DFT results

Calculations on Cs2Sn2PtS4 (Fmmm) with SCAN yield a D(E) averaged from about 0.2 eV below to about 0.2 eV above E_F of 0.597 states/eV per atom.

With PBEsol, we obtain for AlNiZr (P6̄2m) (-1% equibiaxial strain in (112̄0)) a D(E) averaged from about 0.2 eV below to about 0.2 eV above E_F of 0.518 states/eV per atom.

Calculations on NbVTiN₃ (P3m1) with PBE yield a D(E) averaged from about 0.2 eV below to about 0.2 eV above E_F of 0.581 states/eV per atom.

With PBE, we obtain for antiperovskite ZnNi₃N (in the Ni₃ZnC lattice) a D(E) averaged from about 0.2 eV below to about 0.2 eV above E_F of 0.678 states/eV per atom and a highest spin moment of any atom of 0.000 Bohr magnetons.